LiCrPBr (No. 156), tellurium incorporated on the bromine sublattice (TeBr), 1 of 9 replaced by PET-OMat-S (machine-learned potential) => substitution energy 1.21 eV
Co9S8 (No. 139), oxygen incorporated on the sulfur sublattice (OS) (5-fold site), 1 of 16 replaced by LDA (remark: doubtful: it includes the strain energy of another functional's geometry) => substitution energy 0.98 eV
ordered In0.5Al0.5As0.5Sb0.5 (No. 160), germanium incorporated on the aluminum sublattice (GeAl), 1 of 7 replaced by WC (remark: doubtful: it includes the strain energy of another functional's geometry) => substitution energy 1.24 eV
Ga4TeSe2S (P3m1), Sb substituting for Se (site 1 of 2), 1 in 8 by PBE+D3(BJ) => substitution energy 1.87 eV
ordered In0.5Al0.25Ga0.25P0.5As0.5 (No. 42), lead incorporated on the aluminum sublattice (PbAl), 1 of 4 replaced by r2SCAN+rVV10 (remark: doubtful: it includes the strain energy of another functional's geometry) => substitution energy 2.20 eV
ordered AgIn0.5Ga0.5Te2 (No. 82), titanium incorporated on the gallium sublattice (TiGa), 1 of 5 replaced by PBE (remark: doubtful: it includes the strain energy of another functional's geometry) => substitution energy 0.03 eV
TiSi (No. 65), tungsten incorporated on the titanium sublattice (WTi), 1 of 16 replaced by PBE (remark: doubtful: it includes the strain energy of another functional's geometry) => substitution energy 1.34 eV
ordered Ge0.5Si0.5O2 (No. 65), boron incorporated on the silicon sublattice (BSi), 1 of 4 replaced by PBEsol (remark: doubtful: it includes the strain energy of another functional's geometry) => substitution energy 5.13 eV
CuAu-ordered Ga0.5Al0.5N, phosphorus incorporated on the nitrogen sublattice (PN), 1 of 16 replaced by PBE => substitution energy 2.72 eV
rock-salt AgCl, potassium incorporated on the silver sublattice (KAg), 1 of 16 replaced by optB88-vdW (remark: doubtful: it includes the strain energy of another functional's geometry) => substitution energy -3.22 eV
LaAgPbSb (No. 129), gold incorporated on the silver sublattice (AuAg), 1 of 8 replaced by MACE-MPA-0 (machine-learned potential) => substitution energy -0.45 eV
WS2, P substituting for S in a sheet, under -2% of biaxial strain in its plane, 1 in 24 by PET-MAD-S 1.6+D3(BJ) (machine-learned potential) => substitution energy 1.47 eV
CaCo2As2 (No. 139), nickel incorporated on the cobalt sublattice (NiCo), 1 of 10 replaced by PET-OMat-S (machine-learned potential) => substitution energy -0.07 eV
IrCo3Si4 (No. 146), copper incorporated on the iridium sublattice (CuIr), 1 of 4 replaced by PET-OMat-S (machine-learned potential) => substitution energy 1.52 eV
Na3BP2 (No. 14), germanium incorporated on the phosphorus sublattice (GeP) (site 2 of 2), 1 of 8 replaced by vdW-DF-cx => substitution energy 1.93 eV
TaNbO5 (No. 6), molybdenum incorporated on the tantalum sublattice (MoTa), 1 of 4 replaced by PBEsol (remark: doubtful) => substitution energy 3.45 eV